Simulation summary

Mn5CoNi [R3m]; PET-OMat-S (machine-learned potential); enthalpy of formation 0.0 eV/atom
LaInS3 [Cmc21]; PET-OMAD-S+D3(BJ) (machine-learned potential); enthalpy of formation -1.3 eV/atom
Au7AgPdSn3 [Imm2]; LAK (remark: doubtful: it includes the strain energy of another functional's geometry); enthalpy of formation 0.0 eV/atom
LiAu4 [Immm]; HSE (remark: doubtful: it includes the strain energy of another functional's geometry); enthalpy of formation -0.2 eV/atom
LaAu2AgGa2 [P-3m1]; GGA-PBEsol; enthalpy of formation -0.6 eV/atom
NbRe2S4Se2 [P3m1]; LAK (remark: doubtful: it includes the strain energy of another functional's geometry); enthalpy of formation -0.5 eV/atom
CsCuAs [C2/m]; HSE; enthalpy of formation -0.3 eV/atom
NiAg2Cu4 [R3m]; r²SCAN; enthalpy of formation 0.1 eV/atom
In5AlAs6 [Pm]; DFT-LDA (remark: doubtful: it includes the strain energy of another functional's geometry); enthalpy of formation -0.2 eV/atom
Ga2Al3As4Sb [Imm2]; AM05 (remark: doubtful: it includes the strain energy of another functional's geometry); enthalpy of formation -0.3 eV/atom
Ag2Cu4Pd3Sn3 [P3m1]; PET-OMat-S (machine-learned potential); enthalpy of formation -0.2 eV/atom
C2H3AgClN [P2_1/m]; PBEsol+D3 (remark: doubtful: it includes the strain energy of another functional's geometry); enthalpy of formation 0.0 eV/atom
zinc-blende ZnSe, starting from the R3m structure; HSE (remark: doubtful: it includes the strain energy of another functional's geometry); enthalpy of formation -0.9 eV/atom; vs experiment: formation enthalpy = -163.18 kJ/mol
VRh2 [I4/mmm]; r2SCAN+rVV10 (remark: doubtful: it includes the strain energy of another functional's geometry); enthalpy of formation -0.3 eV/atom
Cd3HgSeS3 [P1]; r²SCAN; enthalpy of formation -0.6 eV/atom
Cu3TaSe4 [I-42m]; r²SCAN; enthalpy of formation -0.4 eV/atom